Compound & Space group & System & Method & Remark & Result \\
\hline
D023 hafnium trialuminide & - & - & r2SCAN+rVV10 & - & density of states N(E) averaged over approximately E$_{F}$ ± 0.2 eV 0.272 states/eV per atom \\
tetragonal ordered Hf$_{0.5}$Ti$_{0.5}$N & P4/mmm & using the HfZrN$_{2}$ cell parameters & PBE & - & density of states N(E) averaged over approximately E$_{F}$ ± 0.2 eV 0.471 states/eV per atom; Fermi velocity averaged over the Fermi surface 6.558 10⁵ m/s \\
1T-titanium(IV) selenide & P$\bar{3}$m1 & - & LDA & - & density of states N(E) averaged over approximately E$_{F}$ ± 0.2 eV 0.320 states/eV per atom; Fermi velocity averaged over the Fermi surface 4.531 10⁵ m/s \\
cubic scandium(III) nitride (ScN) & Fm$\bar{3}$m & using the TiN cell parameters & PBEsol & - & density of states N(E) averaged over approximately E$_{F}$ ± 0.2 eV 0.048 states/eV per atom; shear modulus (VRH average) 245.4 GPa; polycrystalline Young's modulus (Hill) 618.0 GPa; elastic tensor component C$_{11}$ 918.4 GPa; elastic tensor component C$_{12}$ 182.2 GPa; elastic tensor component C$_{44}$ 186.0 GPa \\
hexagonal Ni$_{2}$In & P6$_{3}$/mmc & - & PBEsol & doubtful & density of states N(E) averaged over approximately E$_{F}$ ± 0.2 eV 0.656 states/eV per atom \\
orthorhombic WGeSi & Cmcm & uniaxial [100] strain of -0.8% & WC & - & density of states N(E) averaged over approximately E$_{F}$ ± 0.2 eV 0.156 states/eV per atom \\
B2 CoGa & Pm$\bar{3}$m & - & LDA & - & density of states N(E) averaged over approximately E$_{F}$ ± 0.2 eV 0.646 states/eV per atom; Fermi velocity averaged over the Fermi surface 2.664 10⁵ m/s; isotropically averaged Drude plasma energy 4.159 eV; direction-averaged ρλ 13.73 10⁻¹⁶ Ω m² \\
rhombohedral BeGeCTe & R3m & using the BeSnCTe cell parameters & PBEsol & - & density of states N(E) averaged over approximately E$_{F}$ ± 0.2 eV 0.561 states/eV per atom; Fermi velocity averaged over the Fermi surface 6.025 10⁵ m/s \\
orthorhombic AgAu$_{2}$ & Immm & - & revPBE & - & density of states N(E) averaged over approximately E$_{F}$ ± 0.2 eV 0.257 states/eV per atom; Fermi velocity averaged over the Fermi surface 12.34 10⁵ m/s \\
CuO & P42/mmc & at 2 GPa & PBE+D3(BJ) & - & density of states N(E) averaged over approximately E$_{F}$ ± 0.2 eV 0.553 states/eV per atom; Fermi velocity averaged over the Fermi surface 2.999 10⁵ m/s \\
tetragonal copper indium oxide (CuInO$_{2}$) & I4mm & external pressure of 8 GPa & rVV10+SOC & - & density of states N(E) averaged over approximately E$_{F}$ ± 0.2 eV 0.237 states/eV per atom; Fermi velocity averaged over the Fermi surface 5.246 10⁵ m/s \\
tetragonal platinum dialuminide (PtAl$_{2}$) & I4/mmm & using the CoAl$_{2}$ cell parameters & PBE+SOC & - & density of states N(E) averaged over approximately E$_{F}$ ± 0.2 eV 0.352 states/eV per atom; Fermi velocity averaged over the Fermi surface 6.160 10⁵ m/s \\
hexagonal YRu$_{3}$Si$_{2}$ & P6/mmm & -1% (11$\bar{2}$0) biaxial strain & LDA & - & density of states N(E) averaged over approximately E$_{F}$ ± 0.2 eV 0.883 states/eV per atom; strain energy E$_{s}$ 3.057 meV/atom; ⟨σ$_{∥}$⟩ (tension positive) -3.493 GPa \\
orthorhombic FeCoB$_{2}$ & Pmc2$_{1}$ & - & r2SCAN & - & density of states N(E) averaged over approximately E$_{F}$ ± 0.2 eV 0.348 states/eV per atom; spin polarization near E$_{F}$ -47.46 %; maximum site-projected spin moment 1.473 Bohr magnetons \\
FeB-type lanthanum monosilicide & Pnma & external pressure of 4 GPa & WC & - & density of states N(E) averaged over approximately E$_{F}$ ± 0.2 eV 0.876 states/eV per atom \\
Sr2AgAuSb2 & P-6m2 & on the lattice of Sr2AgAuBi2 & optB88-vdW & - & density of states N(E) averaged over approximately E$_{F}$ ± 0.2 eV 0.034 states/eV per atom \\